P63/mmc sodium phosphide (10-10)/P-3m1 MgAl2C2 (0001) interface
functional: r2SCAN+rVV10
interface separation energy: 0.51 J/m^2
smallest cross-interface atomic separation: 2.55 Å
interfacial dipole energy: -1.17 eV

Pt_Co at the B-type CoSi2(111)/Si(111) interface, areal density 1.95 × 10¹⁴ cm⁻²
functional: r²SCAN
remark: an idealized interface; this method failed its lab check
n-type SBH modulation by the interfacial dopant, relative to the undoped contact: -0.11 eV

Fm-3m calcium fluoride (111)/I41/amd dimolybdenum nitride (101) interface
functional: r2SCAN+rVV10
remark: this method missed its lab check
bulk-crystal DC dielectric constant of the film material in the thickness direction: 7.05
clamped-ion bulk permittivity of the film material in the film thickness direction: 2.20

Hg0.625Mg0.375S0.75Se0.25/Zn0.0625Cd0.9375S0.625Se0.375 heterojunction (substrate: ZnS0.3125Te0.6875(001))
functional: HSE06 + SOC
conduction band offset of Zn0.0625Cd0.9375S0.625Se0.375 with respect to Hg0.625Mg0.375S0.75Se0.25: 0.350 eV
valence band offset of Hg0.625Mg0.375S0.75Se0.25 with respect to Zn0.0625Cd0.9375S0.625Se0.375: 0.047 eV
theoretical bandgap of Hg0.625Mg0.375S0.75Se0.25: 1.378 eV
theoretical bandgap of Zn0.0625Cd0.9375S0.625Se0.375: 1.775 eV

R-3 MnTiO3(01-12) on I-42d ZnGeP2(100)
functional: r2SCAN+rVV10
interface separation energy: 1.09 J/m^2
smallest cross-interface atomic separation: 1.80 Å
interfacial dipole energy: -0.26 eV

Fm-3m barium oxide (100)/P-4m2 InGaSb2 (001) [zincblende (100)] interface
functional: r2SCAN+rVV10
interface separation energy: 0.79 J/m^2
smallest cross-interface atomic separation: 1.89 Å
interfacial dipole energy: -3.04 eV

R-3 CaSnO3(01-12) on F-43m GaP(110)
functional: r2SCAN+rVV10
interface separation energy: 1.25 J/m^2
smallest cross-interface atomic separation: 1.91 Å
interfacial dipole energy: -1.85 eV

(110)-oriented WSi2 contact on (001)-oriented silicon, with antimony substituted for silicon at the interface, areal density 0.56 × 10¹⁴ cm⁻²
functional: r²SCAN
remark: a nearly equal site gives another shift; the reference site may not be converged; an idealized interface; this method failed its lab check
dopant segregation energy (interface minus Si bulk): -0.78 eV
ΔE_seg (WSi2 bulk → interface): -2.45 eV

P4/nmm tin monoxide (001)/Cmce phosphorus (010) interface
functional: r2SCAN+rVV10
interface separation energy: 0.31 J/m^2
smallest cross-interface atomic separation: 3.70 Å
interfacial dipole energy: -0.22 eV

C2/m Ga4GeO8(20-1) on Pnnm RuAs2(010)
functional: r2SCAN+rVV10
interface separation energy: 0.50 J/m^2
smallest cross-interface atomic separation: 1.92 Å
interfacial dipole energy: 0.39 eV

zinc oxide (0001)–vanadium diboride interface
functional: r2SCAN with HSE06 band edges
remark: this method failed its lab check
Ec − EF at the interface: -0.10 eV
EF − Ev at the interface: 2.60 eV

P63/mmc Cr2AlC(0001) on P4/nmm BiOF(001)
functional: r2SCAN+rVV10
remark: this method failed a lab check: work of separation
interface separation energy: 1.57 J/m^2